Compound & Symmetry & System & Functional & Remark & Result \\
\hline
Sn$_3$Si$_2$GeN$_8$ & Cm & at 10 GPa & SCAN+rVV10 & - & reciprocal of the direction-averaged inverse hole effective mass 0.707 m₀ \\
InGa$_6$Sb$_7$ & R3 & - & LDA & - & formation energy -0.11 eV atom⁻¹ \\
BaRuGa6 intermetallic & P4/mmm, #123 & - & r²SCAN & - & cell volume per atom 20.0 Å³/atom \\
Zr$_8$W & I4/mmm & - & MACE-MPA-0 (machine-learned potential) & without LO-TO splitting & highest-frequency Γ mode without LO–TO splitting 149 cm-1 \\
C$_4$H$_{15}$B$_{11}$Br$_6$Ge & P$\bar{1}$ & - & HSE06+D3 & - & cell volume per atom 13.7 Å³/atom \\
In4Ga3AlP8 & P-4m2 & - & PET-OMat-S (machine-learned potential) & - & C$_{44}$ 48.73 GPa; Poisson's ratio (Hill) 0.268; Vickers hardness (empirical model) 5.645 GPa; polycrystalline longitudinal elastic wave velocity v$_l$ 5.324 km s⁻¹; isotropic aggregate V$_S$ 2.997 km s⁻¹; Debye temperature from elastic wave velocities 346.5 K \\
BeCd$_3$Zn$_6$S$_{10}$ & Pm & - & OFR2 & - & electron band mass 0.18 m₀ \\
Mg$_4$GaPb$_5$ & P4/mmm & - & TPSS & - & density of electronic states g(E) within roughly 0.2 eV on either side of the Fermi level 0.433 states/eV per atom \\
BaNiGe$_2$ & Cmcm & - & r²SCAN & - & formation energy -0.47 eV atom⁻¹ \\
TlIrS$_2$ & P6$_3$/mmc & - & BEEF-vdW & - & density of electronic states g(E) within roughly 0.2 eV on either side of the Fermi level 0.262 states/eV per atom; Voigt–Reuss–Hill shear modulus 21.20 GPa; E$_{Hill}$ 57.06 GPa; C$_{11}$ 130.8 GPa; C$_{12}$ 55.03 GPa; C$_{13}$ 48.58 GPa \\
cubic double perovskite Ba$_2$MgWO$_6$ & - & - & PBEsol & - & lowest photon energy hν with α ≥ 10 μm⁻¹ 3.503 eV; optical reflectivity at a wavelength of 589 nm 17.68 %; refractive index n (λ = 589 nm) 2.451; imaginary part of the refractive index at 589 nm 0.000; refractive index n (λ = 193 nm) 2.107; imaginary part of the refractive index at 193 nm 0.201 \\
InGaSe2 & P3m1 & - & rev-vdW-DF2 & doubtful: the gap is so narrow that the bands may be inverted & electron band mass 0.06 m₀ \\
CuRhNi$_2$Al$_2$ & Amm2 & - & PBEsol & - & formation energy -0.44 eV atom⁻¹ \\
AuCu4NiSn2 & Amm2 & - & SevenNet-0 (machine-learned potential) & - & min. optical phonon freq. at Γ (imag. as negative) 53.61 cm-1 \\
Ca$_2$RuIrO$_6$ & C2/m & - & r²SCAN & - & cell volume per atom 11.3 Å³/atom \\
Pd$_3$Cu$_2$In$_2$ & R$\bar{3}$m & -1% biaxial strain in the (0001) plane & HSEsol & - & computed energy band gap 0.00 eV \\
In$_4$Al$_2$NP$_5$ & Pm & - & r²SCAN & doubtful: the gap is so narrow that the bands may be crossed or inverted & computed energy band gap 0.09 eV \\
Hg$_5$Se$_4$Te & R3m & +3% biaxial strain in the (0001) plane, other dimensions held & r²SCAN & - & average nearest-neighbour interatomic distance 2.731 Å; shortest bond length from Te to its first coordination sphere 2.843 Å; longest Te bond length in the first coordination shell 2.883 Å \\
C$_2$H$_6$Hg & P2$_1$/c & - & PET-OMat-S+D3(BJ) (machine-learned potential) & - & cell volume per atom 10.6 Å³/atom \\
Cd$_3$Zn$_2$STe$_4$ & Cm & at 1 GPa & PBEsol & - & electron band mass 0.08 m₀ \\
Nb$_2$Ir$_3$Zn & P4/mmm & on the lattice of Mn2Ir3Zn & vdW-DF-cx & - & computed energy band gap 0.00 eV \\
RbInI$_4$O$_{12}$ & C2 & - & MACE-MPA-0 (machine-learned potential) & - & min. optical phonon freq. at Γ (imag. as negative) 41.31 cm-1 \\
Mg$_2$CdI$_6$ & C2/m & at 2 GPa & DSH & - & computed energy band gap 4.12 eV \\
Pt$_2$PbSi$_2$ & P6$_3$/mmc & - & MACE-MPA-0 (machine-learned potential) & - & bulk modulus K 106 GPa \\
Ba2SbAsO6 & Cm & - & TASK & - & optical reflectivity at a wavelength of 589 nm 16.59 %; refractive index n (λ = 589 nm) 2.312; imaginary part of the refractive index at 589 nm 0.343; refractive index n (λ = 193 nm) 1.970; imaginary part of the refractive index at 193 nm 0.431 \\
Ti3Mo2Al & P4/mmm & - & r²SCAN+SOC & - & density of electronic states g(E) within roughly 0.2 eV on either side of the Fermi level 0.957 states/eV per atom \\
Hf$_2$ZrTiO$_8$ & P$\bar{4}$2m & -0.5% biaxial strain in the (001) plane & r²SCAN & doubtful & reciprocal of the direction-averaged inverse hole effective mass 2.496 m₀ \\
C$_{12}$H$_4$F$_4$Cl$_2$Se$_2$ & P$\bar{1}$ & -1.5% uniaxial strain along [010] & r²SCAN+D3(BJ) & - & cell volume per atom 13.3 Å³/atom \\
CuAuBi$_2$Te$_6$ & Cm & +2.4% uniaxial strain along [001], other dimensions held & HSE06 & - & computed minimum direct band gap 0.599 eV; E$_{strain}$ 4.012 meV per atom; uniaxial normal stress (compression negative) 1.538 GPa \\
C10H8As3O6V & C2 & - & r²SCAN+D3(BJ)-ATM & - & formation energy -0.24 eV atom⁻¹ \\
W$_5$TaNi$_2$ & P$\bar{4}$m2 & - & r²SCAN+rVV10 & - & cell volume per atom 14.7 Å³/atom \\
W3Pt & Pm-3n & on the lattice of Nb3Pt & PBEsol & - & Poisson's ratio (Hill) 0.336; polycrystalline longitudinal elastic wave velocity v$_l$ 4.208 km s⁻¹; isotropic aggregate V$_S$ 2.090 km s⁻¹; Debye temperature from elastic wave velocities 272.4 K \\